1. Σ13 (320)[001] symmetric tilt grain boundary in L12 Al3Sc: r²SCAN + Landauer transport (remark: this method missed its lab check on pure metals' clean boundaries; a lower structure may exist) ASR (area-specific resistance) 2.37 fΩ m², mean reflection coefficient for electrons 57.6 %, Landauer conductance per unit cross-sectional area 0.2432 ×10¹⁵ S/m²
2. the Σ5 (210)[001] symmetric tilt grain boundary in fcc Al: PBEsol + Landauer transport (remark: the same calculation in r2SCAN missed its lab check) ASR (area-specific resistance) 0.385 fΩ m², mean reflection coefficient for electrons 36.6 %, Landauer conductance per unit cross-sectional area 0.9493 ×10¹⁵ S/m²